Computed values

Calculations on the reaction Al(N(CH3)2)I* → AlI* + N(CH3)2* on Al/Cu-terminated θ-CuAl2(101) with rev-vdW-DF2 (remark: this method puts whole depositions too far uphill) yield a reaction energy relative to isolated adsorbed species, without coadsorbate interactions of 0.18 eV.

With r2SCAN+rVV10, we obtain for the reaction Cl* + H* → HCl(g) (recombinative desorption) at two neighbouring top atoms (In-Cl and In-H) on otherwise hydrogen-covered InN(0001) surface (three-quarters of the surface atoms H-terminated, A = 1.30 nm² per cell) (remark: not checked against measurements) a reaction energy to the separated products of 2.08 eV.

Calculations on the reaction Se-Se + HBr → Se-Br + H-Se of one molecule with one Se-Se bond in GeSe2 in the amorphous state (at one 2.34 Å bond picked for a low transition state and for a low product, with the attacked Se bonded to 1 Se and 1 Ge, and the leaving Se to 1 Se and 1 Ge at an angle of 101° to the bond) with r2SCAN on r2SCAN+rVV10 geometries (remark: the same calculation in r2SCAN+rVV10 missed its lab check on reaction energies; a learned potential made the glass; counted from a lower form of the glass) yield a reaction energy relative to the gas-phase molecule and the pristine glass (negative = exothermic) of 0.17 eV.

With optB88-vdW//rev-vdW-DF2, we obtain for the reaction Ru(Me-amd)* + H* → Ru* + HMe-amd* on Al/Ru-terminated RuAl(110) (HMe-amd: N,N'-dimethylacetamidine, Me-amd: N,N'-dimethylacetamidinate) (remark: this method puts whole depositions too far uphill) a reaction energy relative to isolated adsorbed species, without coadsorbate interactions of 0.50 eV.

Calculations on the etch step (*N)2(*NH)Si(OH) + H2O(g) → (*N)(*NH)Si(OH)2 + *NH (H2O breaking the Si-N back bond (to *N)) on amorphous Si3N4 substrate covered with NH2 at 4.3 per nm² and NH at 4.3 per nm² (fourfold-coordinated Si, initially 1.64 Å from O and 1.71/1.79/1.86 Å from its N neighbors, 1.86 Å bond dissociates, 1.16 nm² simulation cell) with r2SCAN+rVV10 (remark: not checked against measurements; its edge-sharing tetrahedra may be unusually reactive; one patch of a glass that a learned potential made; one site of one small amorphous model; the surface is metastable, as it has a lower form) yield an energy of the product state with respect to the non-interacting reactants of -1.94 eV.

Calculations on the reaction SiH3CH3* → CH3* + SiH3* on Si-terminated tetragonal MoSi2(112) precovered with 6.5 Br per nm² (slab cell with a surface area of 1.24 nm²) with optB88-vdW//rev-vdW-DF2 (remark: not checked against measurements; the surface itself rearranges; the layer rearranges into a higher form than its reference, and a lower one may exist; the layer has a lower arrangement that the search missed) yield a reaction energy relative to isolated adsorbed species, without coadsorbate interactions of -0.17 eV.

Calculations on cleavage of SiH3Cl* into SiH3* and Cl* on NiSi(111) with Ni/Si termination and 6.9 preadsorbed Cl per nm² (slab cell with a surface area of 1.16 nm²) with RPBE//rev-vdW-DF2 (remark: not checked against measurements; the layer rearranges into a higher form than its reference, and a lower one may exist) yield a reaction energy relative to isolated adsorbed species, without coadsorbate interactions of 0.59 eV.

With RPBE//rev-vdW-DF2, we obtain for the reaction Ir(MeCp)(cod)* → Ir(cyclo[CH2CH2CHCHCH2CHCHCH])(MeCp)* + H* on Ir(100) (cod: 1,5-cyclooctadiene) (remark: this method puts whole depositions too far uphill; an adsorbate's ring lies on the surface, and has nearly left its metal; close to its periodic image, so may depend on the cell's size) a reaction energy relative to isolated adsorbed species, without coadsorbate interactions of -1.60 eV.

Calculations on the reaction Pt(PF3)2* → Pt(PF3)* + PF3* on Si-terminated PtSi(011) (axes b < a < c) precovered with 10.1 Si per nm² (slab cell with a surface area of 1.58 nm²) with optB88-vdW//rev-vdW-DF2 (remark: this method puts whole depositions too far uphill) yield a reaction energy relative to isolated adsorbed species, without coadsorbate interactions of 0.17 eV.

Calculations on the elementary step Al(CH3)3Cl* + * → Al(CH3)2Cl* + CH3* on Al-terminated Ni2Al3(10-11) with rev-vdW-DF2 (remark: this method puts whole depositions too far uphill) yield a reaction energy relative to isolated adsorbed species, without coadsorbate interactions of -0.83 eV.

Calculations on the reaction CH4* → CH3* + H* on Ru/Si-terminated CsCl-type RuSi(110) precovered with 8.2 CH3 per nm² (slab cell with a surface area of 0.97 nm²) with optB88-vdW//rev-vdW-DF2 (remark: not checked against measurements; the surface itself rearranges; the layer rearranges into a higher form than its reference, and a lower one may exist) yield a reaction energy relative to isolated adsorbed species, without coadsorbate interactions of 1.45 eV.

Calculations on the step with initial state cyclo[C(O)CCHCHCHCCHCH]* and final state CHCHCCHCHCHCCO* on Rh (100) with r2SCAN+rVV10//rev-vdW-DF2 (remark: not checked against measurements) yield a reaction energy relative to isolated adsorbed species, without coadsorbate interactions of -1.22 eV.

With rev-vdW-DF2, we obtain for the reaction Ir(cyclo[CCHCHCHCH])* → Ir* + cyclo[CCHCHCHCH]* on Al/Ir-terminated IrAl(110) precovered with 4.9 AlCl per nm² (1.02 nm² cell) (remark: this method puts whole depositions too far uphill; the layer rearranges into a higher form than its reference, and a lower one may exist; an adsorbed state may be short-lived) a reaction energy relative to isolated adsorbed species, without coadsorbate interactions of 0.87 eV.

With r2SCAN+rVV10//rev-vdW-DF2, we obtain for the reaction SiH2Cl2* → SiHCl2* + H* on Si-terminated tetragonal WSi2(112) precovered with 14.5 Si per nm² (1.24 nm² cell) (remark: not checked against measurements; the surface itself rearranges; the layer rearranges into a lower form than its reference; an adsorbed state may be short-lived; the search may have missed a lower arrangement of the layer) a reaction energy relative to isolated adsorbed species, without coadsorbate interactions of -1.33 eV.

With HSE06-D3(BJ)//r2SCAN+rVV10, we obtain for the reaction O-H* + AlCl3 → O-AlCl2* + HCl (first ligand exchange) on hydroxylated α-Al2O3(0001), with 5.1 terminal OH and 5.1 bridging OH per nm² (1.37 nm² cell) (remark: not checked against measurements) a reaction energy from separated reactants to separated products of -1.50 eV.

Calculations on the reaction Si-O + H2S → Si-SH + H-O of one molecule with one Si-O bond in amorphous HfSiO4 (at one 1.63 Å bond picked for a low transition state, with the attacked Si bonded to 4 O, and the leaving O to 1 Si and 1 Hf at an angle of 121° to the bond) with r2SCAN+rVV10 (remark: this method missed its lab check on reaction energies; a learned potential made the glass; other bonds change too; the search is unsure in glasses with a metal) yield a reaction energy relative to the gas-phase molecule and the pristine glass (negative = exothermic) of 0.23 eV.

Calculations on the reaction Cl* + H* → HCl(g) (recombinative desorption) at the two atoms of the upper terrace's last dimer (Si-Cl and Ge-H) on otherwise clean silicon (001) surface with (2×1) terraces separated by rebonded SB steps (in-plane supercell area 4.73 nm²) with HSE06-D3(BJ)//r2SCAN+rVV10 (remark: not checked against measurements; a bare dimer is flat rather than buckled in some state; a structure isn't fully relaxed; other bonds change too; the steps were kept buckled, though a level form with spins is lower in some methods) yield a reaction energy to the separated products of 2.38 eV.

With r2SCAN on r2SCAN+rVV10 geometries, we obtain for the reaction Si-H + HBr → Si-Br + H2 of one molecule with one Si-H bond in hydrogenated amorphous silicon carbide (SiC:H) with 42% H (modelled as Si40C44H60) (mean over 3 typical bonds) (remark: the same calculation in r2SCAN+rVV10 missed its lab check on reaction energies; the glass is a bond-switching model; at some sites it includes a lasting rearrangement of the glass) an energy of reaction (referenced to the free gas and pristine glass, with the byproduct desorbed to the gas phase, negative when favorable) of 0.12 eV.

Calculations on the reaction La-O + HCl → La-Cl + H-O of one molecule with one La-O bond in La2Hf2O7 in the amorphous state (one bond, 2.41 Å, low-TS and low-product site, attacked La: 6 O, leaving O: 1 Hf, 2 La, at 86° and 117° to the bond) with r2SCAN on r2SCAN+rVV10 geometries (remark: the same calculation in r2SCAN+rVV10 missed its lab check on reaction energies; a learned potential made the glass; other bonds change too; the search is unsure in glasses with a metal; the molecule falls apart with no barrier; the attacked bond doesn't fully break; the energy may include a settling of the glass) yield a reaction energy relative to the gas-phase molecule and the pristine glass (negative = exothermic) of -1.99 eV.

Calculations on the reaction Ge-Se + NH3 → Ge-NH2 + H-Se of one molecule with one Ge-Se bond in GeSe in the amorphous state (scission of a representative 2.4 Å bond, with 4 Se around the attacked germanium and 2 Ge subtending 98° at the leaving selenium) with r2SCAN+rVV10 (remark: this method missed its lab check on reaction energies; a learned potential made the glass) yield a reaction energy relative to the gas-phase molecule and the pristine glass (negative = exothermic) of 1.25 eV.

With RPBE//rev-vdW-DF2, we obtain for the reaction Al(CH3CH(CH2)CH3)2(Cp)* → Al(CH3CH(CH2)CH3)(Cp)* + CH3CH(CH2)CH3* on Al-terminated D023-ZrAl3(110) (remark: this method puts whole depositions too far uphill) a reaction energy relative to isolated adsorbed species, without coadsorbate interactions of -0.82 eV.

With optB88-vdW//rev-vdW-DF2, we obtain for CH3N(CH3)CH2CH(O)N(CH3)CH3* dissociation to CH3N(CH3)CH2CHN(CH3)CH3* + O* at the (0001) surface of cobalt (remark: not checked against measurements) a reaction energy relative to isolated adsorbed species, without coadsorbate interactions of -0.23 eV.

Calculations on the reaction P=O + H2 → P(H)-OH of one molecule with one P=O bond in PSG with a 1:8 P:Si atomic ratio (modeled as Si32P4O74) (one site chosen for a low-lying TS, bond length 1.46 Å, attacked P neighbors: 4 O, double-bond O neighbors: 1 P) with rev-vdW-DF2 on r2SCAN+rVV10 geometries (remark: the same calculation in r2SCAN+rVV10 missed its lab check on reaction energies; the glass is a bond-switching model) yield a reaction energy relative to the gas-phase molecule and the pristine glass (negative = exothermic) of 0.91 eV.

With rev-vdW-DF2//r2SCAN+rVV10, we obtain for the etch step (*Ge)Ge(OH)3 + H2O(g) → *GeH + Ge(OH)4(g) (H2O breaking the last Ge-Ge back bond; once the site has reacted with 2 H2O) on (100) germanium with a 2×1 dimer reconstruction and every dimer atom singly H-terminated (A_cell = 1.28 nm²) (remark: not checked against measurements; may include the relief of strain in an etched pit) a reaction energy from separated reactants to separated products of 0.36 eV, an energy of the adsorbed products relative to the separated reactants of -0.12 eV and a desorption energy of the gas-phase product of 0.47 eV.